Calculated properties

| Compound | Space group | Method | Remark | Energy of mixing from Al2S2Se and Al2Te2Se in the I41md structure [meV/atom] |
|---|---|---|---|---|
| Al4Te3SSe2 | Cm, #8 | hybrid DFT (HSE06) | doubtful: it includes the strain energy of another functional's geometry | 10.71 |